CeNi<sub>2</sub>Ge<sub>2</sub> [I4/mmm]; PBEsol; cell parameter a: 4.082 angstrom; c-axis length: 9.649 angstrom; vs measured: a = 4.15, c = 9.854 Å (ThCr2Si2 type)
CaCu5-type GdCo<sub>5</sub>; PBEsol (remark: not the ground state); electronic density of states near the Fermi level (within about 0.4 eV): 1.489 states/eV per atom; spin polarization near the Fermi level: -64.35 %; maximum site-projected spin moment: 6.762 μB